First-principles data

According to GGA-PBEsol, the band of the bend of OH bonded to two Hf (the 2nd highest in wavenumber of 3 such; one mode per cell) at the reacting site after the step O-H* + HfCl4 → O-HfCl3* + HCl on hydroxylated monoclinic HfO2(-111) slab carrying 2.3 bridging and 2.3 terminal OH groups per square nanometer (A_cell = 1.3 nm²) (remark: not checked against measurements; the product may have lower forms; rough, from few k-points) has an in-plane infrared intensity I_x + I_y per cell of 130 km/mol.

At the rev-vdW-DF2 level, the band of the C-C stretch of C bonded to two C and two Mo (mixed with the bend of CH bonded to two C and two Mo; C-C stretch of CH bonded to two C and Mo; one mode per cell) at the reacting site after the step C5H5* → C5H4* + H* (earlier: Cp is adsorbed alone) on clean Mo(110) (A_cell = 1.1 nm²) (remark: not checked against measurements; the product may have lower forms) shows a per-cell infrared absorption intensity for light polarized normal to the surface of 0.0 km/mol.

According to GGA-PBEsol, the band of the O-H stretch of hydrogen-bonded OH bonded to Si (one mode per cell) at the reacting site after the step O-H* + O-HfI3* → (O)2HfI2* + HI (earlier: HfI4 binds at O-H and loses I as HI) on a-SiO2 surface at a coverage of 4.1 OH/nm² (A_cell = 1.5 nm²) (remark: not checked against measurements; one small patch, and a learned potential made the glass; the product may have lower forms; rough, from few k-points) has an in-plane infrared intensity I_x + I_y per cell of 1900 km/mol.

According to GGA-PBEsol, the band of the O-H stretch of hydrogen-bonded OH bonded to two Al (the higher in wavenumber of 2 such; one mode per cell) at the reacting site before the step O-H* + O-Hf(OH)3* → (O)2Hf(OH)2* + H2O (earlier: HfCl4 binds at O-H and loses Cl as HCl, then H2O replaces the grafted group's Cl with OH, releasing HCl (three times)) on hydroxylated α-Al2O3(0001), with 15.3 bridging OH per nm² (1.4 nm² cell) (remark: not checked against measurements) has a per-cell infrared absorption intensity for light polarized normal to the surface of 140 km/mol.

At the r2SCAN+rVV10 level, the band of the N-H stretch of hydrogen-bonded NH bonded to two Si (the higher in wavenumber of 2 such; one mode per cell) at the reacting site after the step N-H* + SiHCl3 → N-SiHCl2* + HCl on β-Si3N4(0001) with 6.0 NH2 and 6.0 NH per nm² (1.5 nm² cell) (remark: not checked against measurements; the product may have lower forms) shows a per-cell infrared absorption intensity for light polarized normal to the surface of 19 km/mol.

At the rev-vdW-DF2 level, the band of the C-H stretch of CH3 bonded to two Rh (the higher in wavenumber of 2 such; one mode per cell) at the reacting site after the step AlMe3 → AlMe2* + Me* on clean Rh(111) (A_cell = 1.0 nm²) (remark: not checked against measurements; the product may have lower forms) shows a per-cell infrared absorption intensity for light polarized normal to the surface of 3.3 km/mol.

According to GGA-PBEsol, the band of the skeletal bend at N bonded to two C and Ru (mixed with the skeletal bend at Ru bonded to N and 9 Ru; one mode per cell) at the reacting site after the step SiH3(NiPr2) → SiH3* + NiPr2* on bare Ru(0001) (1.0 nm² cell) (remark: not checked against measurements; the product may have lower forms) has a per-cell infrared absorption intensity for light polarized normal to the surface of 1.0 km/mol.

According to GGA-PBEsol, the band of the skeletal bend at C bonded to three C and Ru (mixed with the skeletal bend at CH2 bonded to two C; the highest in wavenumber of 4 such; one mode per cell) at the reacting site after the step Ru(EtCp)2 → C14H17Ru* + H* (Ru(EtCp)2 dissociates at a C-H bond of an ethyl's CH3) on p(2×2)-O on Ir(111) at a quarter monolayer in fcc hollows (A_cell = 1.0 nm²) (remark: not checked against measurements; the product may have lower forms) has a per-cell infrared absorption intensity for light polarized normal to the surface of 0.1 km/mol.